First-principles data

We ran r2SCAN+rVV10 on HfNb3S2 (P4mm) and found that its atomic volume is 18 Å^3/atom. When Ba₅Sr₂Cu₂Bi (Cmc2₁, No. 36) is calculated with r2SCAN+rVV10, the enthalpy of formation is -0.3 eV atom⁻¹.